Calculated properties

Task: estimate the HSE06 hybrid DFT result for V substituting for Sn in Ag2SnSe3 in Cm (1 in 6).
Answer: computed largest energy gap near the Fermi level 1.054 eV, computed energy separation between the highest filled and lowest empty states 1.054 eV, total spin moment per cell 1 μB and highest spin moment of any atom 1.237 μB
When undoped Ag2SnSe3 (phase not stated) is measured, the band gap is 0.84 eV (77 K, photoelectric gap, photoconductivity).

Task: estimate the MACE-MPA-0 (machine-learned potential) result for Ni2Cu3Al3 in P-62m, no. 189.
Answer: V/N 12.6 A^3/atom

Task: estimate the rev-vdW-DF2 result for gallium replacing gold in Au3Cu2Zn3 in P-62m, no. 189 (1 in 9) (remark: doubtful: it includes the strain energy of another functional's geometry).
Answer: ΔE_sub 0.31 eV

Task: estimate the HSE06 hybrid DFT result for the (11-20) facet of Lu2O2Se in P6_3/mmc, no. 194 (3.7 Å film).
Answer: computed lowest direct bandgap 3.646 eV

Task: estimate the r2SCAN meta-GGA result for a 2D sheet of SiP.
Answer: E_vac − E_VBM 6.10 eV

Q: What does HLE16 give for the (11-20) facet of CoSb2O6 in P-31m, no. 162 (10.4 Å film) (remark: not the ground state)?
A: The highest spin moment of any atom is 2.648 μB.

Task: estimate the rVV10 result for a 2D sheet of Ta5Te2 in I4/mmm, no. 139 (2 layers).
Answer: average DOS within approximately ±0.2 eV of the Fermi level 0.660 states/eV per atom

Q: What does PET-OMat-S (machine-learned potential) give for the (001) surface of Ba3Zn2Ge4 in C2/m (8.9 Å film)?
A: The E_surf is 0.52 J/m2.

Task: estimate the r2SCAN meta-GGA result for neutral carbon in an interstitial position in Fe3Al4 in C2/m, no. 12 (42-atom cell, Al-rich) (remark: doubtful: it includes the strain energy of another functional's geometry).
Answer: E_form 1.91 eV

Task: estimate the optPBE-vdW result for the (100) facet of TaSn2 in Fddd, no. 70 (8.4 Å film).
Answer: work function Φ 4.31 eV

Task: estimate the r2SCAN meta-GGA result for TaNb5In2 in I4/mmm, no. 139.
Answer: polycrystalline transverse sound velocity 2.584 km s⁻¹ and Debye temperature from elastic constants 323.6 K

Task: estimate the DFT-LDA result for palladium replacing iron (next to 8 Fe) in gupeiite (Fe3Si) (4.17% Pd).
Answer: average DOS within approximately ±0.4 eV of the Fermi level 1.040 states/eV per atom, spin polarisation of the electronic states near the Fermi level 21.88 %, total spin moment per cell 32.55 μB and highest spin moment of any atom 2.357 μB